Computed values

With rev-vdW-DF2//r2SCAN+rVV10, we obtain for the reaction Sn* + 4 F* + 4 Si(CH3)3(OCH3)(g) → Sn vacancy + Sn(OCH3)4(g) + 4 SiF(CH3)3(g) at a top Sn atom (originally bonded to 6 F) on (001) facet of SnF$_4$ (surface unit cell of 1.65 nm²) (remark: r2SCAN+rVV10 missed its lab check on which materials etch) an energy change of the overall reaction per etched atom of 2.37 eV. With r2SCAN+rVV10, we obtain for F-adsorbed Pd(111) (θ = 30.5 F/nm², initially adsorbate-free surface) (surface unit cell of 0.79 nm²) (remark: a rebuilt layer, which a real surface needn't reach; its electronic state is in doubt; r2SCAN+rVV10's magnetism here may be an artefact) a mean q$_{Bader}$(Pd) before modification, lifted surface Pd bonded to 4 added F atoms of -0.04 e, a ⟨q$_{Bader}$⟩ after modification, lifted surface Pd bonded to 4 added F of 1.12 e, a mean Pd–Pd back-bond length before modification (intact bonds, lifted surface Pd bonded to 4 added F) of 2.751 Å and an avg. d(Pd–Pd) of intact backbonds after modification (lifted surface Pd bound to 4 added F) of 2.934 Å. With harmonic transition-state theory on optB88-vdW//rev-vdW-DF2, we obtain for the reaction SiH3Cl* → SiH3* + Cl* on Si-terminated IrSi(011) (axes b < a < c) precovered with 5.1 F per nm² (1.57 nm² cell) (remark: the same calculation in rev-vdW-DF2 missed its lab check on clean surfaces' barriers) a base-10 logarithm of the per-site reverse rate constant in s⁻¹ at 300 °C and unit coverages of -8.1 and a log10 γ (reaction probability per gas-phase collision with the surface, no blocking by the layer, 300 °C) of -14.0. With rev-vdW-DF2, we obtain for cyclo[CH$_2$CH$_2$CH$_2$CH$_2$CH$_2$CH$_2$CHCH] on Al/Cu-terminated (101)-oriented theta-CuAl$_2$ (remark: this method missed its lab check) a chemisorption or physisorption energy (negative if bound) of -0.70 eV and an E$_{form}$ using CH$_4$ gas and H$_2$ gas as references of 6.16 eV. With LAK on r2SCAN geometries, we obtain for an O atom (bonded to 3 In; 2.53 Å from the defect) at an O vacancy (charge 0; the missing O was bonded to 4 In; nearest metals In at 2.0 Å, In at 2.0 Å, In at 2.5 Å, In at 2.6 Å and In at 3.3 Å) in indium zinc oxide (amorphous, 2 In per 1 Zn) (remark: such values missed their lab check; a learned potential made the glass; it may ionize in a larger cell; includes a lasting rearrangement of the glass) an electric quadrupole coupling constant C_Q of the O-17 nucleus of 4.35 MHz. With r2SCAN meta-GGA, we obtain for N on Si's site with added H near the interface of pseudomorphic Si0.75Ge0.25 on Si(001) (3.1 angstroms inside the Si$_{0.75}$Ge$_{0.25}$ from interface 1) (remark: one site in one model; not checked against measurements) a binding energy with respect to atomic H (positive = exothermic binding), q = 0 → 0 of 2.96 eV, a H binding energy E$_b$ (free-atom reference, E$_F$ at the Si$_{0.75}$Ge$_{0.25}$ VBM, positive = bound) of 2.96 eV, a hydrogen binding energy referenced to the isolated atom (Fermi energy at the center of the Si$_{0.75}$Ge$_{0.25}$ bandgap, positive if favorable) of 2.96 eV and an E$_{bind}$(H) (isolated-atom reference, exothermic positive, E$_F$ = E$_{CBM}$ of Si$_{0.75}$Ge$_{0.25}$) of 2.77 eV. Calculations on substitutional S at the Si site 5.0 Å below the Si/Ti-terminated TiSi(210) surface (unit-cell axes b < c < a) with r2SCAN+rVV10 on rescaled rev-vdW-DF2 geometries (remark: the same calculation in rev-vdW-DF2 missed its lab check on pure metals) yield a formation energy of substitutional S on the Si site relative to H$_2$S(g) − H$_2$(g) and Si(s) of 0.22 eV. Calculations on the aqueous oxidation of the Si-B bond of SiF3-BH3⁻ (a cluster model of boron-doped silicon) by peracetic acid (3 further explicit waters, etchant at 1 mol/L, multistep oxidation) with r2SCAN-D4/SMD//B3LYP-D4 (remark: this method missed its lab check) yield a Gibbs energy of activation at 25 °C taken as the largest increase from the reactants or any preceding minimum of 79.2 kJ/mol and a log10 of the pseudo-first-order Eyring rate constant per bond in s⁻¹ at 25 °C and 1 mol/L etchant of -1.1. With r2SCAN meta-GGA, we obtain for a Ga atom (bonded to 4 O; 3.24 Å from the defect) at an O vacancy holding one H (charge +1; as H on metal; the missing O was bonded to 2 Ga and 1 Zn; nearest metals Zn at 1.9 Å, Ga at 2.0 Å, Ga at 2.5 Å, Ga at 3.1 Å and Ga at 3.2 Å) in gallium zinc oxide (amorphous, 2 Ga per 1 Zn) (remark: such values missed their lab check; a learned potential made the glass) a ⁷¹Ga QCC (C_Q) of 14.6 MHz and a η (EFG) of 0.76. With HSE06 hybrid DFT, we obtain for a Mn atom occupying a Si lattice site in hafnon (HfSiO$_4$) a Mn–O nearest-neighbour bond length for charge -1 of 1.81 Å, a Mn off-site displacement, q = -1 of 0.00 Å, a Mn–O nearest-neighbour bond length for charge -2 of 1.90 Å and a Mn off-site displacement, q = -2 of 0.00 Å. Calculations on a Si dangling bond (backed by three Si, a centre of the Pb family) near the interface of SiO2 on Si0.75Ge0.25(110) strained to Si (0.7 Å into the Si0.75Ge0.25 from interface 2, total charge 0, reaction: Si• + HF → Si-F + H) with HISS + transition-state theory with a kT/h prefactor (remark: one path at one site in one model; the released atom ends up bonded, not free; not checked against measurements) yield a log10 of the zero-point-energy-corrected forward reaction frequency in Hz (s⁻¹) at 125 °C of 0.9, a log10 of the zero-point-energy-corrected forward reaction frequency in Hz (s⁻¹) at 400 °C of 6.0, a log10 of the backward rate constant in s⁻¹, including ZPE correction, at 125 °C of -2.3 and a log10 of the backward rate constant in s⁻¹, including ZPE correction, at 400 °C of 4.2. With r2SCAN+rVV10, we obtain for a zero-bias MIM junction of FE Hf$_{0.5}$Zr$_{0.5}$O$_2$(111) (Pca2_1) with Ru(0001) on both sides (6 cation monolayers, chemically ordered alloy, epitaxially strained hcp Ru, ideal abrupt monodomain, nonpolar reference cubic fluorite, W substituted for the electrode metal in the plane next to the film at the top interface, P pointing toward the bottom, away from the top interface) (remark: not checked against measurements) a ΔΦ$_{Bn}$ at the top interface vs. the unmodified interface of -0.26 eV. With r2SCAN meta-GGA, we obtain for decohesion at a (100) layer of selenium atoms substituting for copper in Cu (Fm-3m, no. 225) (Se coverage 3.92 atoms nm⁻² or 1 per 4 primitive 1×1 cells, no net cell charge, cleavage through a 1.79 Å interlayer gap) an unrelaxed E$_{sep}$ (opening δ = 2.2 Å) of 2.254 J m-2 and a rigid separation energy in the large-separation limit of 2.524 J m-2. With HSE06 hybrid DFT, we obtain for a single As vacancy near where HfO$_2$ meets the In-terminated (001) face of InAs (at 1.9 Å into InAs off interface 1, the cation-terminated InAs (001) upper face bordering HfO$_2$, with bonds to 4 In) (remark: one site in one model; one charge is only metastable; includes a wider rearrangement of the stack; not converged with the cell's size; this method missed its lab check) a +1/-1 CTL relative to the InAs VBM of 0.67 eV, a trap depth below the InAs conduction band edge, +1/-1 transition of -0.42 eV, a (+1/-1) charge transition level above the VBM of amorphous HfO$_2$ of 3.15 eV, a conduction band minimum of amorphous HfO$_2$ minus the (+1/-1) charge transition level of 2.40 eV, a 0/-1 CTL relative to the InAs VBM of 0.54 eV and a trap depth below the InAs conduction band edge, 0/-1 transition of -0.29 eV. With r2SCAN ΔSCF, we obtain for an In atom (with a share of the trapped electrons; neighbours O at 2.04, 2.12 and 2.29 Å; nearest metal In at 3.03 Å; 1.57 Å from the defect) at an O vacancy (charge 0; the missing O was bonded to 3 In; nearest metals In at 1.6 Å, In at 1.9 Å, In at 2.1 Å, In at 3.6 Å and In at 3.6 Å) in indium zinc oxide (amorphous, 5 In per 1 Zn) (remark: not checked against measurements; a learned potential made the glass) an E$_B$(In 3d) − ⟨E$_B$(In 3d, defect-free film)⟩ of 0.01 eV. With r2SCAN meta-GGA, we obtain for a Ga atom (bonded to 4 O; 2.51 Å from the defect) at interstitial H (charge -1; as a hydroxyl; nearest metals Ga at 2.3 Å, Ga at 2.5 Å, In at 2.6 Å, In at 3.1 Å and In at 3.2 Å) in amorphous mixed oxide of indium, gallium and zinc in the atomic proportions 3:2:1 (remark: not checked against measurements; a learned potential made the glass; metals trap two of the electrons, and in HSE06 such forms are almost never as stable as charge +1; includes a lasting rearrangement of the glass; without the cell's charged background, about 0.2 eV higher per unit of positive charge; with the core hole its sign may differ) an initial-state Ga 1s core-level shift (CLS) from the mean Ga binding energy in the defect-free film of 0.00 eV and a Ga 1s binding energy shift without final-state effects, relative to the same atom in the absence of the defect of -0.21 eV.